First-principles data

Q: What does r²SCAN give for the (001) surface plane of InBeN (Cmce) (7.5 Å slab) (remark: doubtful: it includes the strain energy of another functional's geometry)?
A: The surface energy is 1.55 J/m².

Q: What does PET-OMAD-S (machine-learned potential) give for the (111) surface plane of Al3Ag (Pm-3m) (11.6 Å slab)?
A: The surface energy is 0.76 J/m².

Q: What does GGA-PBEsol give for the (100) surface of Ir2Pd (I4/mmm) (6.9 Å film) (remark: doubtful: it includes the strain energy of another functional's geometry)?
A: The surface energy is 2.87 J/m².

Q: What does r²SCAN give for the (110) surface plane of ordered W0.2Mo0.8 (I4/m) (4.9 Å slab) (remark: doubtful: it includes the strain energy of another functional's geometry)?
A: The surface energy is 3.35 J/m².

Q: What does GGA-PBE give for the (110) surface plane of YInN2 (P4/mmm) (7.1 Å slab) (remark: doubtful: it includes the strain energy of another functional's geometry)?
A: The surface energy is 0.75 J/m².

Q: What does revPBE give for the (001) surface plane of rocksalt zirconium nitride (13.8 Å slab) (remark: doubtful: it includes the strain energy of another functional's geometry)?
A: The surface energy is 1.17 J/m².

Task: estimate the GGA-PBE result for the (100) surface plane of B3N2As (Imm2) (4.3 Å slab).
Answer: surface energy 0.82 J/m²

Task: estimate the GGA-PBE result for the (110) surface plane of TiWRu2 (P4/mmm) (6.3 Å slab).
Answer: surface energy 2.42 J/m²

Task: estimate the SevenNet-0 (machine-learned potential) result for the (010) surface plane of orthorhombic cesium lead bromide (Pnma) (9.1 Å slab).
Answer: surface energy 0.12 J/m²

Q: What does GGA-PBEsol give for the (010) surface plane of AlBN2 (Pmc21) (15.0 Å slab)?
A: The surface energy is 2.91 J/m².

Q: What does GGA-PBE give for the (100) surface plane of Mg5ZnO6 (C2/m) (9.0 Å slab)?
A: The surface energy is 2.05 J/m².

Q: What does GGA-PBE give for the (11-20) surface plane of hexagonal perovskite cesium magnesium chloride (14.9 Å slab)?
A: The surface energy is 0.14 J/m².

Task: estimate the GGA-PBEsol result for the (110) surface of AlSb (F-43m) (8.7 Å film).
Answer: surface energy 0.63 J/m²

Q: What does MACE-MPA-0 (machine-learned potential) give for the (100) surface plane of EuAl4 (I4/mmm) (4.3 Å slab)?
A: The surface energy is 0.96 J/m².

Task: estimate the PET-OMAD-S (machine-learned potential) result for the (110) surface plane of ordered Zr0.5Ti0.5O2 (C2/m) (7.4 Å slab).
Answer: surface energy 0.73 J/m²

Q: What does GGA-PBEsol give for the (110) surface plane of CoPd2Ni (Pmm2) (4.3 Å slab)?
A: The surface energy is 1.83 J/m².

Task: estimate the DFT-LDA result for the (11-20) surface of SiPb (P63mc) (6.6 Å film) (remark: doubtful: it includes the strain energy of another functional's geometry).
Answer: surface energy 0.71 J/m²

Task: estimate the PET-MAD-S 1.6 (machine-learned potential) result for the (110) surface plane of cubic boron phosphide (12.8 Å slab).
Answer: surface energy 2.14 J/m²

Task: estimate the GGA-PBE result for the (001) surface plane of CaF2 (calcium fluoride) (Pnma) (3.5 Å slab) (remark: doubtful: it includes the strain energy of another functional's geometry).
Answer: surface energy 0.25 J/m²
In experiments on CaF2 (Fm-3m), the surface energy is 0.45 J/m² (298 K).

Q: What does GGA-PBEsol give for the (110) surface of rock-salt InN (Fm-3m) (11.5 Å film)?
A: The surface energy is 1.69 J/m².

Q: What does PET-OMat-S (machine-learned potential) give for the (010) surface plane of TaWMo (Fmm2) (9.2 Å slab)?
A: The surface energy is 2.80 J/m².

Task: estimate the MS2 result for the (111) surface plane of purple plague (AuAl2) (10.4 Å slab) (remark: doubtful: it includes the strain energy of another functional's geometry).
Answer: surface energy 1.29 J/m²

Task: estimate the r²SCAN result for the (11-20) surface plane of ordered Hg0.25Mg0.75S0.5Se0.5 (P3m1) (6.2 Å slab).
Answer: surface energy 0.49 J/m²

Task: estimate the PBE+D3(BJ) result for the (110) surface plane of zincblende indium antimonide (13.9 Å slab) (remark: doubtful: it includes the strain energy of another functional's geometry).
Answer: surface energy 0.54 J/m²